| crystal | case | theory | mean cobalt–phosphoryl oxygen bond length [Å] | average Co–Ow bond distance [Å] | H-bond count with outer waters (solute as donor) | number of hydrogen bonds accepted from outer-sphere water molecules |
|---|---|---|---|---|---|---|
| uncharged aqueous species [Co(H2PO4)2(H2O)4] | octahedral, quartet, ligand bound by 2 phosphoryl O, protonated at phosphoryl O ×4; ligand, in any protonation state: phosphate | B3LYP-D4/C-PCM with 12 explicit outer waters | 2.122 | 2.147 | 8 | 7 |